First-principles data

| Compound | Case | Functional | Remark | Segregation energy at the most stable site, relative to the most stable site in bulk Ir (negative = bound) [eV] |
|---|---|---|---|---|
| W at the Σ7(321)[1̄11] symmetric tilt GB in fcc Ir | number of solute atoms per unit GB area = 1.21 nm⁻² | RPBE | the same calculation in r2SCAN missed its lab check; the solute's site lies off the boundary plane | -0.01 |